Boltzmann equation in PET-MAD, on a structure that the potential relaxed and DFT didn't predicts that AlBiBa2O6 (No. 225) (temperature: 300) has an average lattice thermal conductivity at 300 K from the Boltzmann transport equation with a machine-learned potential of 5.96 W/m·K, a lattice contribution to the thermal conductivity at 300 K, maximum over all directions (Boltzmann transport, machine-learnt potential) of 5.96 W/m·K, a lattice contribution to the thermal conductivity at 300 K, minimized over direction (Boltzmann equation, ML interatomic potential) of 5.96 W/m·K, a lattice thermal conductivity anisotropy ratio κ_max/κ_min at 300 K (BTE, machine-learned potential) of 1.00, a κL,avg (300 K, isotopically pure, BTE, MLIP) of 5.97 W/m·K and an average phonon broadening relative to mode frequency at 300 K from the BTE with a machine-learning force field of 2.7 %.
Boltzmann equation in PET-OMat, on a structure that the potential relaxed and DFT didn't predicts that CdSrNa2Sb2 (No. 26) (temperature: 300) has an average lattice thermal conductivity at 300 K from the Boltzmann transport equation with a machine-learned potential of 0.52 W/m·K, a lattice contribution to the thermal conductivity at 300 K, maximum over all directions (Boltzmann transport, machine-learnt potential) of 0.62 W/m·K, a lattice contribution to the thermal conductivity at 300 K, minimized over direction (Boltzmann equation, ML interatomic potential) of 0.39 W/m·K, a lattice thermal conductivity anisotropy ratio κ_max/κ_min at 300 K (BTE, machine-learned potential) of 1.61, a κL,avg (300 K, isotopically pure, BTE, MLIP) of 0.52 W/m·K and an average phonon broadening relative to mode frequency at 300 K from the BTE with a machine-learning force field of 5.0 %.
Boltzmann equation in PET-MAD, on a structure that the potential relaxed and DFT didn't predicts that LaKF4 (No. 11) (temperature: 300) has an average lattice thermal conductivity at 300 K from the Boltzmann transport equation with a machine-learned potential of 2.12 W/m·K, a lattice contribution to the thermal conductivity at 300 K, maximum over all directions (Boltzmann transport, machine-learnt potential) of 2.88 W/m·K, a lattice contribution to the thermal conductivity at 300 K, minimized over direction (Boltzmann equation, ML interatomic potential) of 1.31 W/m·K, a lattice thermal conductivity anisotropy ratio κ_max/κ_min at 300 K (BTE, machine-learned potential) of 2.20, a κL,avg (300 K, isotopically pure, BTE, MLIP) of 2.12 W/m·K and an average phonon broadening relative to mode frequency at 300 K from the BTE with a machine-learning force field of 4.1 %.
Boltzmann equation in PET-MAD, on a structure that the potential relaxed and DFT didn't predicts that K2TeO4 (No. 15) (temperature: 300) has an average lattice thermal conductivity at 300 K from the Boltzmann transport equation with a machine-learned potential of 2.33 W/m·K, a lattice contribution to the thermal conductivity at 300 K, maximum over all directions (Boltzmann transport, machine-learnt potential) of 3.56 W/m·K, a lattice contribution to the thermal conductivity at 300 K, minimized over direction (Boltzmann equation, ML interatomic potential) of 1.64 W/m·K, a lattice thermal conductivity anisotropy ratio κ_max/κ_min at 300 K (BTE, machine-learned potential) of 2.17, a κL,avg (300 K, isotopically pure, BTE, MLIP) of 2.34 W/m·K and an average phonon broadening relative to mode frequency at 300 K from the BTE with a machine-learning force field of 3.1 %.